We ran r²SCAN+rVV10 with HSE06 band edges on I41/amd Mo2N(001) on Fm-3m SrS(100) (remark: this method failed a lab check: a barrier's change between two metals on one substrate) and found that its Schottky barrier Φ_n is 0.515 eV and its Schottky barrier Φ_p is 2.90 eV.

We ran r²SCAN+rVV10 on sodium chloride (100) on a tungsten diselenide (0001) substrate and found that its ideal work of separation is 0.238 J m⁻², its shortest distance across the interface is 3.62 Å and its interface dipole potential step ΔV is -0.0338 eV.

We ran r²SCAN on the interface between zirconium nitride and germanium(001) and found that its interfacial energy is 1.70 J m⁻².

When the β-Al0.25In0.25Ga1.5O3–β-(Al0.75Ga0.25)2O3 heterointerface on a (010) β-Al1.5In0.25Ga0.25O3 substrate is calculated with a dielectric-dependent hybrid + spin-orbit coupling (remark: this method failed a lab check: barrier for holes), the valence-band offset (first layer minus the second layer) is 0.188 eV.

When Hf2NiRu [Fm-3m] is calculated with r²SCAN, the shear modulus μ is 62.6 GPa and the modulus of elasticity in tension is 168 GPa.

We ran r²SCAN on BeZn2P2 [I-42d] and found that its B_0 is 85 GPa.

We ran r²SCAN+rVV10 with HSE06 band edges on sodium chloride (110)/RbAgO(100), coincidence cell 2 and found that its valence-band offset (film minus the substrate) is -2.36 eV and its conduction-band offset (film minus the substrate) is 1.44 eV.

We ran r²SCAN+rVV10 on barium zirconate (100) on a strontium pyroniobate (010) substrate and found that its ideal work of separation is 1.10 J m⁻², its shortest distance across the interface is 2.24 Å and its interface dipole potential step ΔV is -0.187 eV.